Compound  System  Functional  Remark  Carbon 1s ionisation energy referred to the adsorbate-free surface's vacuum level after calibration against a single measured line [eV]
dried amorphous SiO$_{2}$ substrate with exposed, strained silicon sites and 1.4 × 10¹⁴ free OH groups per cm²  C atom (in C3H6O; bonded to 3 H and C; 0.3 Å above the adsorbate-free surface's top heavy atom) of reacted acetone (inserted into a surface Si-O bond), coverage 0.69 × 10¹⁴ cm⁻²  r2SCAN ΔSCF on r2SCAN+rVV10 geometries  its lab check passed, but had no case like this; one small patch, and a learned potential made the glass; the surface is metastable, as it has a lower form; other products may be lower  290.17